DFT results

PbSiCTe in R3m, sheet, 2 layers
functional: DFT-LDA
remark: doubtful
CBM depth below vacuum: 4.0 eV

wurtzite germanium carbide in P6<sub>3</sub>mc, (10-10) surface plane, 8.4 Å film, hydrogen-capped
functional: r2SCAN meta-GGA
CBM depth below vacuum: 1.5 eV

tantalum arsenide in I4<sub>1</sub>md, (100) surface plane, 3.5 Å film
functional: HSE06 hybrid DFT
CBM depth below vacuum: 4.6 eV

germanium diselenide in I-42d, (110) surface plane, 8.5 Å film
functional: DFT (PBE)
CBM depth below vacuum: 4.6 eV